Calculated properties

## isolated slab with 6 metal-atom layers built from bulk P21/c ZrO2 in the (100) orientation, 1 H2O adsorbed on each surface per 28 Å² cell
r2SCAN+rVV10 results
remark: not checked against measurements; sensitive to the arrangement of H; the k-mesh can miss a band edge
ionisation energy (mean of both faces): 6.94 eV
electron affinity (mean of both faces): 2.67 eV
theoretical band gap (counting any surface states): 4.27 eV

## Pca2_1 Hf0.5Zr0.5O2 (001) slab in vacuum (4 cation layers), polar c axis, layer-by-layer Hf/Zr ordering, OH⁻ and H⁺ adsorbed on the positive and negative faces respectively, each at 1 per 26 Å²
r2SCAN+rVV10 results
remark: not checked against measurements; sensitive to the arrangement of H; the k-mesh can miss a band edge
ionisation energy (polarization's positive face): 6.40 eV
ionisation energy (polarization's negative face): 6.34 eV
electron affinity (polarization's positive face): 2.67 eV
electron affinity (polarization's negative face): 2.62 eV
theoretical band gap (counting any surface states): 3.73 eV

## a free-standing (110) film of 5 cation layers cut from polar orthorhombic (Pmn21) HfO2, indexed on a 3.4 × 5.1 × 3.8 Å cell, at +1.5% biaxial strain, bare
one-shot HSE06 on r2SCAN+rVV10 orbitals and geometries results
remark: this method missed its lab check; the k-mesh can miss a band edge
ionisation energy (from the bulk band edge, mean of both faces): 8.12 eV

## free-standing rutile (P42/mnm) TiO2(101) slab with 6 cation layers, (2×1) surface cell, 2 extra O in peroxide form per face per 50 Å²
r2SCAN+rVV10 results
remark: the same calculation in HSE06 missed its lab check; the k-mesh can miss a band edge
ionisation energy (from the bulk band edge, mean of both faces): 7.37 eV

## a free-standing (100) film of 10 cation layers cut from rutile (P42/mnm) SnO2, bare
one-shot HSE06 on r2SCAN+rVV10 orbitals and geometries results
remark: this method missed its lab check; the k-mesh can miss a band edge
ionisation energy (from the bulk band edge, mean of both faces): 9.25 eV